We ran r2SCAN+rVV10 on monoclinic Y₆GeAs₂Te₃ in C2/m, no. 12 and found that its intensity reflection coefficient at 450 nm is 33 %, its intensity reflection coefficient at 550 nm is 31 %, its intensity reflection coefficient at 633 nm is 32 % and its intensity reflection coefficient at 650 nm is 33 %.
When Ba2PuHfO6 in R-3 is calculated with r2SCAN+U, the magnetization is 0.30 T.
We ran r2SCAN+rVV10 on monoclinic LaAgTe₂ in P2₁/c, no. 14 and found that its energy above hull (E_hull) is 90 meV atom⁻¹, its cohesive energy per atom is 4.24 eV/atom, its ρ is 6.20 g/cm³ and its heat of formation with spin-orbit effects included is -1.134 eV/atom.
When rhombohedral Sc₈Ge₃Te₄S in R3̄m, no. 166 is calculated with DFT (r2SCAN), the shear modulus μ is 49.5 GPa, the elastic modulus is 122 GPa, the negative ratio of transverse to axial strain is 0.23, the ρ is 5.08 g/cm³, the B is 74.9 GPa and the universal anisotropy factor AU is 0.40.
When C8H12Br2O4 in P21/c is calculated with r2SCAN+rVV10, the Vzz(Br) is 74.6 ×10²¹ V/m², the EFG asymmetry (Br) is 0.03, the unsigned quadrupole coupling constant (QCC) of Br is 557 MHz and the Br NQR frequency ν_NQR (highest line) is 278 MHz.
We ran r2SCAN+U on trigonal barium ferroniobate in P3̄m1, no. 164 and found that its Bader partial charge averaged over Ba sites is 1.60 e, its Bader partial charge averaged over Fe sites is 1.91 e, its Bader partial charge averaged over Nb sites is 2.81 e and its Bader partial charge averaged over O sites is -1.32 e.
When orthorhombic AuTa₂S₄ in Imm2, no. 44 is calculated with DFT (r2SCAN), the DOS at the Fermi level (SOC included) is 0.45 per eV per atom.
We ran DFT (r2SCAN) on monoclinic Ba₂YAlO₅ in P2₁/c, no. 14 and found that its Vzz(Y) is 10.1 ×10²¹ V/m², its EFG asymmetry (Y) is 0.28, its Vzz(Al) is -1.16 ×10²¹ V/m², its EFG asymmetry (Al) is 0.57, its unsigned quadrupole coupling constant (QCC) of Al is 4.10 MHz and its Al NQR frequency ν_NQR (highest line) is 1.16 MHz.
We ran DFT (r2SCAN) on monoclinic EuThSi₂O₇ in C2, no. 5 and found that its electron effective mass along a direction 16° from [001] is 0.51 m_0, its electron effective mass along b is 0.62 m_0 and its effective mass of conduction electrons along a direction inclined 16° to the reciprocal lattice vector a* is 0.64 m_0.
We ran DFT (r2SCAN) on trigonal K₃Ag(SO₄)₂ in P3̄m1, no. 164 and found that its E_f is -1.76 eV/atom.
When orthorhombic BaPd₂Sn in Pmmn, no. 59 is calculated with DFT (r2SCAN), the stiffness matrix element C44 is 8.3 GPa, the stiffness matrix element C55 is 13.9 GPa and the stiffness matrix element C66 is 23.0 GPa.
We ran DFT (r2SCAN) on orthorhombic La₂PdAgZn₄ in Amm2, no. 38 (remark: metallic, and in good metals electrons carry most of the heat) and found that its K/G is 3.11, its longitudinal acoustic velocity is 3.77 km/s, its transverse sound velocity is 1.79 km/s, its vm is 2.01 km/s, its Debye characteristic temperature is 220 K and its minimum phonon thermal conductivity is 0.55 W m-1 K-1.
When tetragonal Y₂CrPt₃Ge₄ in P4̄m2, no. 115 is calculated with DFT (r2SCAN), the plasma energy is 3.48 eV, the root mean square (RMS) electron velocity on the Fermi surface is 5.16 ×10⁵ m/s, the ρ·λ is 22.6 ×10⁻¹⁶ Ω m², the ωp,min is 1.59 eV, the ωp,max is 4.11 eV and the resistivity × MFP along the best axis is 16.4 ×10⁻¹⁶ Ω m².
When tetragonal CuMg₂GeSe₄ in I4̄2m, no. 121 is calculated with r2SCAN+rVV10, the nearest-neighbour Cu–Se distance is 2.41 Å, the nearest-neighbour Ge–Se distance is 2.56 Å and the nearest-neighbour Mg–Se distance is 2.56 Å.
We ran r2SCAN+U on orthorhombic Cs₂Np₂O₇ in Pbam, no. 55 and found that its absolute value of the spin moment μS at the Np site (SOC included) is 0.86 μ_B.
When orthorhombic UMoB₄ in Cmmm, no. 65 is calculated with DFT (r2SCAN), the stiffness matrix element C11 is 551 GPa, the stiffness matrix element C12 is 46.1 GPa, the stiffness matrix element C13 is 137 GPa, the stiffness matrix element C22 is 496 GPa, the stiffness matrix element C23 is 138 GPa and the stiffness matrix element C33 is 402 GPa.
When monoclinic Tl₂Cu₂USe₄ in C2/m, no. 12 is calculated with r2SCAN+rVV10 shifted to the HSE06 gap, the theoretical optical absorption onset relative to Eg is 0.49 eV, the direct absorption onset at α = 10 μm⁻¹ is 2.45 eV, the α_direct at λ = 589 nm is 0.59 per μm and the limiting efficiency of a 0.5-micrometre-thick solar cell based on the direct absorption spectrum is 17.4 %.
We ran DFT (r2SCAN) on orthorhombic AuSn₂ in Pnnm, no. 58 and found that its B0 is 70 GPa.
When triclinic C₆H₄AgN₃O₃ in P1̄, no. 2 is calculated with r2SCAN+rVV10, the stiffness matrix element C45 is -2.8 GPa, the stiffness matrix element C46 is 14.7 GPa and the stiffness matrix element C56 is -7.8 GPa.
When monoclinic Sc₂IrGe in P2₁/m, no. 11 is calculated with DFT (r2SCAN), the shear modulus μ is 42.8 GPa, the elastic modulus is 114 GPa, the negative ratio of transverse to axial strain is 0.33, the ρ is 8.00 g/cm³, the B is 106 GPa and the universal anisotropy factor AU is 2.5.
We ran DFT (r2SCAN) on orthorhombic La₅Pt₆ in Cmmm, no. 65 and found that its interband ε2 averaged over 800–2500 nm is 20.
We ran r2SCAN+U on TlMgUBr6 in P-31c and found that its electron effective mass is 1.40 m_0.
We ran r2SCAN+rVV10 on C16H8F4I2N2O2 in P-1 and found that its Vzz(O) is 25.2 ×10²¹ V/m², its EFG asymmetry (O) is 0.43, its unsigned quadrupole coupling constant (QCC) of O is 15.6 MHz, its O NQR frequency ν_NQR (highest line) is 4.53 MHz, its Vzz(N) is 3.67 ×10²¹ V/m² and its EFG asymmetry (N) is 0.07.
We ran r2SCAN+rVV10 on orthorhombic Pa₂Se₄Cl in Ima2, no. 46 and found that its average Bader volume of Pa is 20.2 Å3, its average Bader volume of Se is 31.6 Å3 and its average Bader volume of Cl is 28.0 Å3.
When rhombohedral Sr₂Ag₁₂In₅ in R3̄m, no. 166 is calculated with DFT (r2SCAN), the density of electronic states at εF is 0.31 per eV per atom.
We ran DFT (r2SCAN) on orthorhombic SrAg₅Ga₇ in Imm2, no. 44 and found that its Bader partial charge averaged over Sr sites is 1.37 e, its Bader partial charge averaged over Ag sites is -0.30 e and its Bader partial charge averaged over Ga sites is 0.02 e.
When monoclinic Ag₂In₂SnS₆ in C2/m, no. 12 is calculated with r2SCAN shifted to the HSE06 gap, the theoretical optical absorption onset relative to Eg is 0.31 eV, the direct absorption onset at α = 10 μm⁻¹ is 2.77 eV, the α_direct at λ = 589 nm is 5.0 per μm and the limiting efficiency of a 0.5-micrometre-thick solar cell based on the direct absorption spectrum is 20.3 %.
When tetragonal Ba₂RhPtGa in P4/nmm, no. 129 is calculated with DFT (r2SCAN), the Bader partial charge averaged over Ba sites is 1.23 e, the Bader partial charge averaged over Rh sites is -0.78 e, the Bader partial charge averaged over Pt sites is -1.47 e and the Bader partial charge averaged over Ga sites is -0.20 e.
When orthorhombic La₃BiO₄Se₃ in Amm2, no. 38 is calculated with DFT (r2SCAN), the Bader partial charge averaged over La sites is 2.06 e, the Bader partial charge averaged over Bi sites is 1.81 e, the Bader partial charge averaged over O sites is -1.33 e and the Bader partial charge averaged over Se sites is -0.88 e.
We ran r2SCAN+rVV10 on Li2TlVSe4 in I-42m and found that its mean atomic volume is 24.9 Å3/atom.
We ran DFT (r2SCAN) on cubic Ca₅B₃N₆ in Im3̄m, no. 229 and found that its Vzz(B) is -3.68 ×10²¹ V/m², its EFG asymmetry (B) is 0.00, its unsigned quadrupole coupling constant (QCC) of B is 3.61 MHz, its B NQR frequency ν_NQR (highest line) is 1.80 MHz, its Vzz(N) is -1.90 ×10²¹ V/m² and its EFG asymmetry (N) is 0.00.
When tetragonal TaNb₂Sn in P4₂/mmc, no. 131 is calculated with DFT (r2SCAN), the shear modulus μ is 48.3 GPa, the elastic modulus is 133 GPa, the negative ratio of transverse to axial strain is 0.38, the ρ is 10.8 g/cm³, the B is 178 GPa and the universal anisotropy factor AU is 1.5.